First-principles data

We ran hybrid DFT (HSE06) on a (001) film of Co2Ni (about 10 Å thick ({100} on the underlying cubic axes), with Ru for the outermost Co) and found that its largest local spin magnetic moment μ_spin is 2.181 μ_B.
We ran HISS on a two-dimensional (2D) nanosheet of CdMn₂Br₆ [#162] (2 layers) and found that its largest local spin magnetic moment μ_spin is 4.696 μ_B.
We ran RS-DDH on Zn substituting for Al in double perovskite Sr2AlTaO6 [Fm-3m] (1 in 4) and found that its largest local spin magnetic moment μ_spin is 0.156 μ_B.
When the (112̄0) surface of LaIrSbO₆ [#149] (10.6 Å film) is calculated with DFT (r2SCAN), the largest local spin magnetic moment μ_spin is 0.657 μ_B.
When a two-dimensional (2D) nanosheet of VSCl [#12] (1 layer) is calculated with DFT (r2SCAN), the largest local spin magnetic moment μ_spin is 1.833 μ_B.
We ran hybrid DFT (HSE06) on substitutional La on the Sr site (La_{Sr}) in Sr₂CoNbO₆ [#225] (1 in 8) and found that its largest local spin magnetic moment μ_spin is 2.317 μ_B.
We ran SCAN+rVV10 on gadolinium sesquisulfide [#62] and found that its largest local spin magnetic moment μ_spin is 6.853 μ_B.
We ran hybrid DFT (HSE06) on the (100) surface of orthorhombic gadolinium aluminate (5.3 Å film) and found that its largest local spin magnetic moment μ_spin is 6.924 μ_B.
We ran hybrid DFT (HSE06) on substitutional Cr on the Al site (Cr_{Al}) (6-fold site) in theta-alumina [#12] (1 in 12) (remark: doubtful: differences from other cells or methods may come from unequal k-meshes, smearings or other settings) and found that its largest local spin magnetic moment μ_spin is 2.595 μ_B.
We ran DFT-PBEsol on the (001) surface of Na2Li2IrO4 [C2/m] (18.0 Å film) and found that its largest local spin magnetic moment μ_spin is 0.522 μ_B.
We ran DFT (r2SCAN) on substitutional Mo on the Si site (Mo_{Si}) in orthorhombic beryllium silicon nitride [#33] (1 in 8) (remark: doubtful: the result may have an error that comes from the set-up or the analysis) and found that its largest local spin magnetic moment μ_spin is 1.111 μ_B.
We ran rSCAN on CsScMnBr₆ [#149] and found that its largest local spin magnetic moment μ_spin is 4.548 μ_B.
When CsVI₃ [#194] is calculated with DFT (r2SCAN) (remark: not the ground state), the largest local spin magnetic moment μ_spin is 2.796 μ_B. Experimentally, it has an ordered moment of 1.6 μB (CsNiCl3 type, for V, extrapolated to 0 K).
We ran DFT (r2SCAN) on substitutional Fe on the Cu site (Fe_{Cu}) in CuCr₂Te₄ [#141] (1 in 4) and found that its largest local spin magnetic moment μ_spin is 3.273 μ_B.
When BaNiSe2O8 [R-3] is calculated with r2SCAN+rVV10, the largest local spin magnetic moment μ_spin is 1.711 μ_B.
When the (010) surface of MnZnF₄ [#14] (9.6 Å film) is calculated with HSEsol (remark: not the ground state), the largest local spin magnetic moment μ_spin is 4.652 μ_B.